Computed values

crystal & space group & method & result \\
\hline
YbSn$_3$ & Pm$\bar{3}$m, cubic & DFT-r2SCAN & number of 5p electrons per tin atom in filled states 2.4; barycentre of the filled part of the Sn 5p band referenced to the Fermi energy -3.14 eV \\
RbPSe$_2$S & Immm, orthorhombic & r2SCAN+rVV10 & hole eff. mass (a direction) 0.36 mₑ; m$_h$* (∥ c) 1.6 mₑ; b-axis hole mass m$_h$,b 11 mₑ \\
PuRuSi & Pnma, orthorhombic & DFT-r2SCAN & unsigned on-site spin magnetic moment (Pu, w/ SOC) 4.31 Bohr magnetons; unsigned on-site spin magnetic moment (Ru, w/ SOC) 0.17 Bohr magnetons \\
Na3V(SO4)3 & P-1 & r2SCAN+U & bulk elastic modulus 44 GPa \\